DFT results

gaseous Ge(SiH3)2, name: bis(silyl)germanium | ωB97M-V//ωB97X-D3(BJ) | Ge 4p AO contribution to the ionized MO (vertical ionization) 53 % | Si 3p AO contribution to the ionized MO (vertical ionization) 16 % | Ge 4s AO contribution to the ionized MO (vertical ionization) 14 % | H 1s AO contribution to the ionized MO (vertical ionization) 12 % | proportion of the orbital losing an electron on vertical ionization that is not described by the free atoms' occupied shells 4 % | rms radius of the orbital vacated by ionization without geometry relaxation 2.0 Å